First-principles data

Task: estimate the LDA result for a neutral I vacancy (site 3 of 3) in BaPb2I6 (R-3m) (36-atom cell) (remark: doubtful: the moment doesn't fit the electron count, so bands are partly filled on this k-mesh).
Answer: calculated width of the largest electronic gap close to EF 2.123 eV and calculated E_LUMO − E_HOMO 0.000 eV

Task: estimate the r²SCAN+rVV10 result for a neutral Ge vacancy (next to 1 Ge, 1 Si and 2 Sn) in SnGe5Si8 (Cm) (42-atom cell, from the pure elements) (remark: doubtful: it includes the strain energy of another functional's geometry).
Answer: formation energy 1.9 eV

Task: estimate the r²SCAN+rVV10 result for a (11-20)-oriented CaAl2Si2-type BaMg2As2 surface (P-3m1) (13.4 Å film).
Answer: electron affinity (EA) 2.5 eV

Task: estimate the r²SCAN+SOC result for a (100)-oriented Ta3As surface (I-4) (12.9 Å film).
Answer: electron work function 3.7 eV